Calculated properties

crystal & system & theory & remark & binding-energy shift of the N 1s photoemission peak from its position in the defect-free material [eV] & initial-state component of the nitrogen 1s XPS chemical shift, referenced to the defect-free host [eV] & final-state contribution to the N 1s core-level shift relative to the perfect crystal [eV] \\
\hline
w-AlN & Ge–Y complex (Ge$_{Al}$–Y$_{Al}$), charge +1, atom: N with 1 Ge at 1.84 Å, 2 Al at 1.88 to 1.90 Å and 1 Y at 2.19 Å, 1.8 Å from the defect & r²SCAN ΔSCF & such values missed their lab check & 0.67 & 0.88 & -0.21 \\